C₈H₉NO₂ in P2₁/c / r²SCAN+rVV10 / mean atoms-in-molecules (AIM) charge on C: 0.14 e / mean atoms-in-molecules (AIM) charge on H: 0.17 e / mean atoms-in-molecules (AIM) charge on O: -1.00 e / mean atoms-in-molecules (AIM) charge on N: -0.70 e
Rb2Ni2PtSe4 in Fmmm / r²SCAN+rVV10 shifted to the HSE06 gap / refractive index in the long-wavelength limit: 2.64 / high-frequency dielectric constant ε∞: 6.98 / refractive index at 589 nm: 3.26 / long-wavelength refractive-index anisotropy: 0.102 / Δn at 589 nm: 0.591 / direct optical absorption onset E_onset at 1 μm⁻¹: 2.02 eV
Ag₄SbS₅ in I4/m, 121Sb Mössbauer spectrum / r2SCAN / δ(Sb) relative to InSb: -2.82 mm/s / e²qQ for Sb: -5.51 mm/s / electric field gradient Vzz at Sb: 12.6 ×10²¹ V/m² / asymmetry parameter of the electric field gradient at Sb: 0.00
Fr₂USe₃ in Cmcm / r²SCAN+rVV10 / effective mass of electrons: 8.70 m_e